Calculated properties

monoclinic HfO₂, Sn_{Hf}–C_{O} center, on the O site with 3 Hf neighbours at a mean 2.08 Å, net spin 0 μB at charge +2 and 1 μB at charge +1, in a metastable form at charge +1 / DD-r2SCAN (remark: it has rearranged away from the named sites; one charge is never the lowest (negative U); from an extrapolated curve; such barriers missed their lab check, and real ones can be far lower) / classical electron capture barrier at charge +2 from the configuration coordinate diagram: 0.09 eV
4H-SiC (P6₃mc), V_{Si}–Sc_{Si} center, on the hexagonal site of Si and the quasi-cubic site of Si, net spin 3 μB at charge -2 and 2 μB at charge -3 / hybrid DFT (HSE06) (remark: the same atoms are lower as another defect; the spin is unsure; the pair isn't bound at some charges; from an extrapolated curve; such barriers missed their lab check, and real ones can be far lower) / classical electron capture barrier at charge -2 from the configuration coordinate diagram: 0.01 eV
beta-Ga2O3 (C2/m), Mg on Ga's site next to a vacancy of Ga, on the Ga site with 4 O neighbours at a mean 1.84 Å and the Ga site with 4 O neighbours at a mean 1.84 Å, net spin 2 μB at charge +2 and 1 μB at charge +1 / HISS (remark: the same atoms are lower as another defect; the host also self-traps holes; such barriers missed their lab check, and real ones can be far lower) / Eb,p (classical, CC diagram, q = +1 before capture): 0.01 eV / Marcus barrier for hole capture in charge state +1: 0.02 eV
α-Al₂O₃, Hᵢ–Si_{Al} center, net spin 0 μB at charge +2 and 1 μB at charge +1 / DFT (r2SCAN) (remark: it has rearranged away from the named sites; one charge is never the lowest (negative U); the pair isn't bound at some charges; one vibration describes it poorly; from an extrapolated curve; such barriers missed their lab check, and real ones can be far lower) / classical electron capture barrier at charge +2 from the configuration coordinate diagram: 0.39 eV / activation barrier for capture of an electron at charge +2, Marcus model: 0.19 eV
c-Si, Cᵢ–Sb_{Si} center, net spin 1 μB at charge 0 and 0 μB at charge -1 / HISS (remark: such barriers missed their lab check, and real ones can be far lower) / classical electron capture barrier at charge 0 from the configuration coordinate diagram: 0.04 eV / activation barrier for capture of an electron at charge 0, Marcus model: 0.04 eV
wurtzite ZnO (P6₃mc), Pt_{Zn} defect, net spin 1 μB at charge +1 and 0 μB at charge 0 / DFT (r2SCAN) (remark: the spin is unsure; from an extrapolated curve; such barriers missed their lab check, and real ones can be far lower) / Eb,p (classical, CC diagram, q = 0 before capture): 0.01 eV
wurtzite GaN (P6₃mc), V_{N}–Zn_{Ga} center, net spin 1 μB at charge +1 and 0 μB at charge 0 / DD-r2SCAN (remark: one charge is never the lowest (negative U); from an extrapolated curve; such barriers missed their lab check, and real ones can be far lower) / Eb,p (classical, CC diagram, q = 0 before capture): 0.02 eV
β-Si3N4 (P63/m), Al on Si's site next to C on Si's site, net spin 1 μB at charge 0 and 0 μB at charge -1, in a metastable form at charge 0 / HISS (remark: from an extrapolated curve; such barriers missed their lab check, and real ones can be far lower) / Eb,p (classical, CC diagram, q = -1 before capture): 0.05 eV
monoclinic ZrO₂ (P2₁/c), Ir_{Zr} defect, net spin 1 μB at charge -2 and 0 μB at charge -3 / hybrid DFT (HSE06) (remark: one charge is never the lowest (negative U); such barriers missed their lab check, and real ones can be far lower) / classical electron capture barrier at charge -2 from the configuration coordinate diagram: 0.06 eV / activation barrier for capture of an electron at charge -2, Marcus model: 0.07 eV
zinc-blende GaAs, O_{As} defect, net spin 1 μB at charge 0 and 0 μB at charge -1 / DFT (r2SCAN) (remark: one charge is never the lowest (negative U); one vibration describes it poorly; such barriers missed their lab check, and real ones can be far lower) / classical electron capture barrier at charge 0 from the configuration coordinate diagram: 0.16 eV